| compound | symmetry | system | functional | remark | result |
|---|---|---|---|---|---|
| hexagonal tantalum nitride | P-62m | carbon interstitial, C_N plus the kicked-out N atom, p_CH4 = p_H2 = 1 bar, competing compounds not considered | r²SCAN | not checked against measurements; the lowest interstitial has a host atom off its site, which may take a high barrier to reach; in the undisturbed crystal it would dissolve less, bind to vacancies much more strongly and perhaps move faster | common logarithm of the equilibrium C-to-host atom ratio in solid solution at 100 °C -34.2; common logarithm of the equilibrium C-to-host atom ratio in solid solution at 400 °C -16.4; common logarithm of the equilibrium C-to-host atom ratio in solid solution at 800 °C -8.0 |
| Ru | P63/mmc | Cu-Cu pair (Cu on Ru's site), 96-site supercell, 2.69 Å apart, on lattice sites 2.71 Å apart, sharing 4 host neighbours | PBEsol on rescaled r2SCAN geometries | the same calculation in r2SCAN missed its lab check on indium's pairs in Cu and Ag | pair binding energy (positive when binding is favorable) 0.208 eV |
| TS of the silylation CuI(g) + SiH2Cl2(g) → Cu(SiHCl2)(g) + HI(g) | - | reaction path with spin multiplicity 1 | ωB97X-D3(BJ) | - | r(H–I) for the bond being formed 2.18 Å; H–I Mayer bond order (forming bond) 0.26 |
| gaseous MoCl2(PMe3)2 | - | name: dichlorobis(trimethylphosphine)molybdenum | G0W0@ωB97X-D3(BJ)//ωB97X-D3(BJ) | not checked against measurements; a ground state's spin is unsure | EB of occupied level 1 (numbered from the HOMO, degenerate levels grouped) 6.8 eV; EB of occupied level 2 (numbered from the HOMO, degenerate levels grouped) 6.9 eV; EB of occupied level 3 (numbered from the HOMO, degenerate levels grouped) 7.5 eV; EB of occupied level 4 (numbered from the HOMO, degenerate levels grouped) 7.8 eV; EB of occupied level 5 (numbered from the HOMO, degenerate levels grouped) 8.7 eV; EB of occupied level 6 (numbered from the HOMO, degenerate levels grouped) 8.9 eV |